Simulation summary

According to r2SCAN meta-GGA, a dangling bond on a Si atom with two Si-Ge bonds and one Si-Si bond near the interface of a HfO₂/SiO₂ gate stack on Si₀.₇₅Ge₀.₂₅(001) pseudomorphically strained to Si (0.6 Å into the Si0.75Ge0.25 from interface 4, the lower (001) face of Si0.75Ge0.25 against SiO2, total charge 0, reaction: Si• + H2 → Si-H + H) (remark: one path at one site in one model; the released atom ends up bonded, not free; an end point may not be fully relaxed; the path dips below its end; the same calculation in HSE06 missed its lab check) has a final-state energy, E_FS, with the bare neutral dangling bond and H₂ in the gas phase as the energy zero of 0.86 eV.

At the HISS level, a threefold-coordinated Ga atom with one dangling bond and three N neighbours, near the interface between HfO₂ and GaN(0001) (0.7 Å into the GaN from interface 1, the Ga face, (0001), of GaN against HfO2, total charge 0, reaction: Ga• + H2 → Ga-H + H) (remark: one path at one site in one model; the end was held apart, and is no minimum; the released atom ends up bonded, not free; not checked against measurements) shows a final-state energy, E_FS, with the bare neutral dangling bond and H₂ in the gas phase as the energy zero of 1.09 eV.

At the HSE06 hybrid DFT level, a threefold-coordinated Si atom with one dangling bond and three Si neighbours, near the interface between HfSiO₄ and Si(001) (0.6 Å into the Si from interface 1, the upper (001) face of Si against HfSiO4, total charge 0, reaction: Si• + H2 → Si-H + H) (remark: one path at one site in one model; the released atom ends up bonded, not free; the products have a lower arrangement; this method missed its lab check) shows a final-state energy, E_FS, with the bare neutral dangling bond and H₂ in the gas phase as the energy zero of 1.14 eV.

According to r2SCAN+rVV10, a Sb_2O≡Ga• centre near the interface of Al₂O₃ on Ga-terminated GaSb(001) (0.2 Å into the GaSb from interface 1, the upper cation-terminated (001) face of GaSb against Al2O3, total charge 0, reaction: Ga• + H2 → Ga-H + H) (remark: one path at one site in one model; the released atom ends up bonded, not free; the products have a lower arrangement; not checked against measurements) has a final-state energy, E_FS, with the bare neutral dangling bond and H₂ in the gas phase as the energy zero of 0.58 eV.

At the HSE06 hybrid DFT level, a Si dangling bond (backed by three Si, a centre of the Pb family) near the interface of SiO₂/Si₀.₇₅Ge₀.₂₅(110) interface with the Si₀.₇₅Ge₀.₂₅ strained to Si (0.9 Å into the Si0.75Ge0.25 from interface 1, total charge 0, reaction: Si• + H2 → Si-H + H) (remark: one path at one site in one model; the released atom ends up bonded, not free; the products have a lower arrangement; this method missed its lab check) shows a final-state energy, E_FS, with the bare neutral dangling bond and H₂ in the gas phase as the energy zero of 0.45 eV.

At the LC-ωPBE level, a near-interface C dangling bond with three Si back-bonds at Al₂O₃/4H-SiC(0001) (1.0 Å into the 4H-SiC from interface 2, the C face, (000-1), of 4H-SiC against Al2O3, total charge 0, reaction: among the atoms of C• + H2, a step that breaks C-H and Al-H and forms C-H, Al-H and Al-H) (remark: one path at one site in one model; the dangling bond's spin starts on another atom; an end point may not be fully relaxed; the same calculation in HSE06 missed its lab check) shows a final-state energy, E_FS, with the bare neutral dangling bond and H₂ in the gas phase as the energy zero of 0.88 eV and a reaction energy referenced to isolated reactants, with the products fully separated of 0.21 eV.

According to LC-ωPBE, a Si dangling bond back-bonded to three O atoms near the Si(001)/SiO₂ interface, model 4 (3.3 Å into the amorphous SiO2 from interface 1, total charge 0, reaction: Si• + H2 → Si-H + H) (remark: one path at one site in one model; the products have a lower arrangement; the same calculation in HSE06 missed its lab check) has a final-state energy, E_FS, with the bare neutral dangling bond and H₂ in the gas phase as the energy zero of 0.35 eV.

At the LC-ωPBE level, an N dangling bond (backed by two Si) near the interface of Si3N4 on the polar faces of GaN (1.8 Å into the amorphous Si3N4 from interface 2, the N face, (000-1), of GaN against Si3N4, total charge 0, reaction: among the atoms of N• + H2, a step that breaks N-H and N-H and forms N-H) (remark: one path at one site in one model; an end point may not be fully relaxed; the products have a lower arrangement; not checked against measurements) shows a final-state energy, E_FS, with the bare neutral dangling bond and H₂ in the gas phase as the energy zero of -0.03 eV.

At the r2SCAN meta-GGA level, a threefold-coordinated Ga atom with one dangling bond and three N neighbours, near the interface between Al₂SiO₅ and GaN(0001) (0.9 Å into the GaN from interface 1, the Ga face, (0001), of GaN against Al2SiO5, total charge 0, reaction: Ga• + H2 → Ga-H + H) (remark: one path at one site in one model; the end was held apart, and is no minimum; the released atom ends up bonded, not free; not checked against measurements) shows a final-state energy, E_FS, with the bare neutral dangling bond and H₂ in the gas phase as the energy zero of 1.46 eV.